## CrSe2 in P63/mmc, -2% equibiaxial strain in (0001)
r2SCAN+rVV10 results
wavenumber of the lowest-lying optical phonon at the Brillouin zone centre (negative if imaginary): 25.30 cm⁻¹

## Na2Te in Fm-3m
PBE results
wavenumber of the lowest-lying optical phonon at the Brillouin zone centre (negative if imaginary): 133.1 cm⁻¹
ε_∞ (isotropic average): 4.309
zero-frequency electronic refractive index (directional average): 2.076
optical anisotropy Δn (n_e − n_o): 0.000

## Cd3S2Te in P3m1
PBE results
wavenumber of the lowest-lying optical phonon at the Brillouin zone centre (negative if imaginary): 23.85 cm⁻¹

## ordered Si0.5Ge0.5 in P3m1, under 4 GPa pressure
PET-MAD-S 1.6 (machine-learned potential) results
wavenumber of the lowest-lying optical phonon at the Brillouin zone centre (negative if imaginary): 59.37 cm⁻¹

## orthorhombic PdSe2 in Pbca
rVV10 results
wavenumber of the lowest-lying optical phonon at the Brillouin zone centre (negative if imaginary): 65.12 cm⁻¹

## hexagonal La2O3, -2.4% equibiaxial strain in (0001)
PET-OMat-S+D3(BJ) (machine-learned potential) results
wavenumber of the lowest-lying optical phonon at the Brillouin zone centre (negative if imaginary): 100.3 cm⁻¹

## Li2NaGa2 in I4/mmm
PET-OMAD-S (machine-learned potential) results
wavenumber of the lowest-lying optical phonon at the Brillouin zone centre (negative if imaginary): 48.71 cm⁻¹

## alpha-Ga, +1% equibiaxial strain in (100)
PBEsol results
remark: doubtful: the k-mesh, or the interpolation on it, may be too coarse
wavenumber of the lowest-lying optical phonon at the Brillouin zone centre (negative if imaginary): 74.59 cm⁻¹

## Ca3CSe in Pm-3m
PBEsol results
wavenumber of the lowest-lying optical phonon at the Brillouin zone centre (negative if imaginary): -38.18 cm⁻¹

## ThGa2C in R-3m
PBEsol results
wavenumber of the lowest-lying optical phonon at the Brillouin zone centre (negative if imaginary): -245.1 cm⁻¹

## Ta2Nb3N5 in R-3m
PET-MAD-S 1.6 (machine-learned potential) results
wavenumber of the lowest-lying optical phonon at the Brillouin zone centre (negative if imaginary): 56.01 cm⁻¹

## ordered In0.5Al0.5Sb in P3m1
PET-OMAD-S+D3(BJ) (machine-learned potential) results
wavenumber of the lowest-lying optical phonon at the Brillouin zone centre (negative if imaginary): 34.98 cm⁻¹

## cubic CsPbF3 in Pm-3m, +1% uniaxial strain along [001]
CHGNet 0.3.0+D3(BJ) (machine-learned potential) results
wavenumber of the lowest-lying optical phonon at the Brillouin zone centre (negative if imaginary): -29.61 cm⁻¹

## Cd3Al in P4/mmm
PBE results
remark: doubtful
wavenumber of the lowest-lying optical phonon at the Brillouin zone centre (negative if imaginary): 29.76 cm⁻¹

## Sn2PbSi2 in R3m
SevenNet-0 (machine-learned potential) results
wavenumber of the lowest-lying optical phonon at the Brillouin zone centre (negative if imaginary): 19.87 cm⁻¹

## ordered InSe0.75S0.25 in P3m1
PBE+D3(BJ) results
wavenumber of the lowest-lying optical phonon at the Brillouin zone centre (negative if imaginary): 20.74 cm⁻¹